First-principles data

formula; symmetry; system; theory; remark; result
Sb2 Sr1; #11; -; HSE06 with spin-orbit coupling; -; theoretical band-gap energy 0.07 eV
Ta3Pt4C; R-3; -; r²SCAN; -; net magnetization 0.00 μB/atom
Fe3Rh7O15; P63/mcm; -; r2SCAN+U; -; B_0 175 GPa
Bi1 O5 Sc2; #14; -; r2SCAN+rVV10; -; "density ρ 6.26 g cm⁻³; decomposition energy (negative if stable) 50 meV atom⁻¹; cohesive energy of the solid 5.99 eV atom⁻¹"
LiMo2O4; Cc; -; r2SCAN+U; -; "density ρ 5.24 g cm⁻³; decomposition energy (negative if stable) 33 meV atom⁻¹"
Cr1 Ni1 Si4 Sm2; #59; (011) face; r²SCAN; -; work function φ 3.36 eV
C4 La2 Ni1 Pt2 Sc1; #6; -; r²SCAN; -; "density ρ 8.37 g cm⁻³; decomposition energy (negative if stable) 100 meV atom⁻¹; cohesive energy of the solid 6.40 eV atom⁻¹; D(E_F) 0.44 per eV per atom"
Cu3InO3; P-1; -; r2SCAN+rVV10; -; net magnetization 0.00 μB/atom
Mg4 Ni2 O8 Ru1; #59; -; r2SCAN+U; -; "shear modulus μ 90 GPa; E-modulus 226 GPa"
Ca2La2O5; C2/c; -; the learned potential PET-MAD, at its own relaxed structure and not DFT's; -; "equilibrium volume predicted by a machine-learned interatomic potential 16.14 Å³/atom; formation energy from a machine learning potential at its own optimized geometries -3.327 eV atom⁻¹; ML-potential decomposition energy (negative if stable, all structures relaxed with the same potential) 152 meV atom⁻¹"
Ta3Au2; I4/mmm; no spin; r²SCAN; -; formation enthalpy -0.17 eV atom⁻¹
Al2 Cu1 O6 Sb1; #2; -; r2SCAN+rVV10; -; formation enthalpy -2.31 eV atom⁻¹
C3 Nb2 O3 Sc4; #164; -; r²SCAN; -; B_0 210 GPa
As1 Cu2 F1; #1; -; r2SCAN+rVV10; -; atomic volume 14.1 Å³/atom
ditungsten trinitride; #8; -; r²SCAN; -; B_0 287 GPa
Mo1 O5 Si1; #4; -; r2SCAN+rVV10; -; "density ρ 3.54 g cm⁻³; decomposition energy (negative if stable) 50 meV atom⁻¹; cohesive energy of the solid 6.04 eV atom⁻¹"
Ga2 Te1; #12; -; r2SCAN+rVV10; -; net magnetization 0.00 μB/atom
NaOH·H2O; #12; (11-1) face; r2SCAN+rVV10; perhaps lowered by a distortion; surface energy per unit area 0.19 J m⁻²
Cr5 Te6; #162; -; r²SCAN; -; atomic volume 24.6 Å³/atom
B2 Ni5 Si1; #140; -; r²SCAN; -; "shear modulus μ 54 GPa; E-modulus 150 GPa"
Y2CuHfO6; C2/c; -; r²SCAN; -; atomic volume 12.4 Å³/atom
Y2Fe3Ru; R-3m; -; r²SCAN; -; "density ρ 7.23 g cm⁻³; decomposition energy (negative if stable) 45 meV atom⁻¹; cohesive energy of the solid 4.87 eV atom⁻¹; D(E_F) 0.78 per eV per atom"
Ag6 K1 La1 Nb1 O12 Sc3; #149; -; r²SCAN; -; atomic volume 15.4 Å³/atom
Cr1 Ga3 N3 V5; #156; (10-11) face; r²SCAN; -; surface energy per unit area 1.57 J m⁻²